Simulation summary

crystal  space group  case  method  remark  result
TiN(111), with a full layer of NH in the places of the next N  -  surface N atom (bonded to 3 Ti, and to Al of the adsorbate; level with the adsorbate-free surface's top heavy atom) beside intact adsorbed AlMe2Cl, coverage 1.08 per nm²  r2SCAN on r2SCAN+rVV10 geometries  an idealized termination; a bond of the surface opens  Bader charge of N (ground state) -1.72 e; Bader charge of N (with the core hole, counting its charge) -1.46 e
zinc-blende SiC  -  Al-vacancy pair (Al_{Si}–V_{C}), 3C polytype, charge 0, spin 1/2, about Cs symmetry, nucleus: C with 4 Si at 1.88 to 1.90 Å, 1.9 Å from the atom with the most spin  r2SCAN on HSE06 geometries  -  net spin on the atom (in its Voronoi cell) 0.019 electrons
added Re atom in a-WSi2  -  largest interstitial voids as initial sites, relaxed, arithmetic mean over sites  RPBE on r2SCAN geometries  the same calculation in r2SCAN missed its lab check; a learned potential made the glass; other atoms move most in some hops; single hops understate the barrier to diffusion  barrier of the easiest single hop 1.54 eV; solution energy at the easiest hop's saddle (against bulk Re) 1.03 eV
the aqueous cleavage of the Si-Si bond of Si(SiH3)F2-SiH3 (a cluster model of silicon) by HF2⁻  -  4 further explicit waters, etchant at 1 mol/L, associative path  PBE0-D3(BJ)/SMD//B3LYP-D4  this method missed its lab check; the change with temperature is unreliable  log10 of the Eyring rate per bond in s⁻¹ (80 °C, 1 mol/L of etchant) 2.5
Ge(OH)3-SiH3 + NH4⁺/F⁻ (aqueous Ge–Si cleavage, SiGe cluster model)  -  3 extra explicit H2O, [preassociated etchant] = 1 M, associative mechanism  LC-ωPBE-D3(BJ)/SMD//B3LYP-D4  this method missed its lab check; ωB97M-V's barriers for Ge and SiGe are far above those from measured etch rates  Gibbs energy barrier at 25 °C (largest rise from the reactants or any minimum reached first) 165.1 kJ/mol; log10 of the Eyring rate per bond in s⁻¹ (25 °C, 1 mol/L of preassociated etchant) -16.1
gas-phase dissociative ionization e⁻ + CoCp(CO)(NMe3) → CoCp(CO) + NMe3⁺ + 2 e⁻  -  -  PBE0-D3(BJ)//ωB97X-D3(BJ)  not checked against measurements; a ground state's spin is unsure  thermochemical threshold energy at 0 K 8.16 eV
gas-phase reaction of copper N,N'-dimethylacetamidinate, Cu(Me-amd), with atomic chlorine to form Cu(CH3NC(CH2)NCH3) and HCl  -  Me-amd: N,N'-dimethylacetamidinate  ωB97M-V//ωB97X-D3(BJ)  this method missed its lab check on activation energies  activation enthalpy at 298 K (from separated reactants, doublet path) -13.1 kJ/mol
aqueous-phase scission of the indium–arsenic bond in In(OH)2(H2O)-AsH2 (a molecular model for InAs) by HF  -  4 additional explicit H₂O, etchant at 1 mol L⁻¹, path starting with binding of the new group at the metal center  ωB97M-V/SMD//B3LYP-D4  this method missed its lab check; includes the metal's uptake of water; the metal may hold too few waters  Gibbs energy of the reactant complex relative to the separated reactants (25 °C) -26.7 kJ/mol; Gibbs energy of the first intermediate relative to the separated reactants (with the bond whole and a new group other than water on the metal, 25 °C) 3.9 kJ/mol; Gibbs energy of the second transition state relative to the separated reactants (3 H transfers, 25 °C) 62.3 kJ/mol; Gibbs energy of the second intermediate relative to the separated reactants (with the bond whole and a new group other than water on the metal, 25 °C) 6.7 kJ/mol; Gibbs energy of the third transition state relative to the separated reactants (In-As breaks, 25 °C) 12.9 kJ/mol; Gibbs energy of the product complex relative to the separated reactants (25 °C) 3.3 kJ/mol
gas-phase reaction Hf(CH3O)(MeCp)2(CH3) + SiH(NH2)3 → HfH(CH3O)(MeCp)(CH3) + Si(NH2)3(cyclo[C(CH3)CHCHCHCH])  -  second reactant: a molecular model of a hydride on nitride; surface modeled: silicon nitride  PW6B95-D3(BJ)//ωB97X-D3(BJ)  not checked against measurements; the saddle lies below the separated products; another of the model's groups binds in the highest saddle, which may lie too low  activation enthalpy at 298 K (from separated reactants, singlet path) 148.1 kJ/mol
the reaction SiH3CH3* → SiH2CH3* + H* on Ru/Si-terminated CsCl-type RuSi(110) precovered with 3.1 PF3 per nm²  -  0.97 nm² cell  harmonic transition-state theory on RPBE//rev-vdW-DF2  -  log10 of the backward rate constant in s⁻¹ (300 °C, per site at unit coverages) 9.8; log10 of the reaction probability per collision from the gas (300 °C, if the layer doesn't block it) -3.6
In-Ga-Zn oxide (amorphous, 2:1:2 metal atomic ratio)  -  Ga atom (bonded to 4 O; 3.60 Å from the defect) at interstitial H (charge -1; as a hydroxyl; nearest metals Zn at 2.3 Å, Zn at 2.4 Å, In at 2.4 Å, Zn at 2.5 Å and Ga at 3.3 Å)  LAK on r2SCAN geometries  such values missed their lab check; a learned potential made the glass; it may ionize in a larger cell; metals trap two of the electrons, and in HSE06 such forms are almost never as stable as charge +1; the sign means little, as η is near 1  quadrupole coupling C_Q of ⁷¹Ga -8.3 MHz
V_O defect in the vicinity of the interface between Al2O3 and the As-terminated (001) surface of In0.5Ga0.5As  -  5.2 Å into the amorphous Al2O3 from interface 1, the upper As-terminated (001) face of In0.5Ga0.5As against Al2O3, at a site bonded to 3 Al, Fermi level at the VBM of In0.5Ga0.5As, against O2 molecules  r2SCAN meta-GGA  one site in one model; not checked against measurements  formation energy (charge +1) 6.10 eV
amorphous In-Ga-Zn oxide (In:Ga:Zn = 1:2:1)  -  Ga atom (bonded to 5 O; 3.25 Å from the defect) at interstitial H (charge -1; as H on metal; nearest metals Ga at 1.6 Å, Zn at 2.2 Å, Zn at 2.6 Å, Ga at 3.1 Å and Ga at 3.2 Å)  HSE06 on r2SCAN geometries  such values missed their lab check; a learned potential made the glass; usually not the lowest form at this charge; includes a lasting rearrangement of the glass  quadrupole coupling C_Q of ⁷¹Ga 12.8 MHz
Cu  Fm-3m  molybdenum atoms randomly occupying copper lattice sites, 2.9 per 100 host sites, ferromagnetic initial configuration, static lattice, directionally averaged  PBEsol + Kubo-Greenwood  over 15% unsure, as the sampled cells differ; relaxed without spin  residual resistivity of one spin channel alone (spin parallel to the starting moments) 82 μΩ cm; residual resistivity of one spin channel alone (spin antiparallel to the starting moments) 82 μΩ cm
ScF3(100) at its fivefold site  -  ligand transfer F* + SiCl3(CH3) → Cl* + SiFCl2(CH3), which hands Cl to a top Sc atom (originally bonded to 5 F), 1.62 nm² cell  ωB97M-V//r2SCAN+rVV10  r2SCAN+rVV10 missed its lab check on barriers; the barrier may be largely the molecule's release from another site  activation barrier (from the adsorbed state) 0.27 eV; transition-state energy (relative to the separated reactants) -0.55 eV; reverse barrier (from the adsorbed products) 0.48 eV
β-Si3N4(0001) with 6.0 NH2 and 6.0 NH per nm²  -  etch step (*N)2(*NH)Si(OH) + HCl(g) → (*N)2(*NH)SiCl + H2O(g) (HCl replacing OH), 1.50 nm² cell  HSE06-D3(BJ)//r2SCAN+rVV10 with a ωB97M-V cluster correction  not checked against measurements; a proton is already shared or passed in the adsorbed state  adsorption energy before reaction (negative if bound) -0.89 eV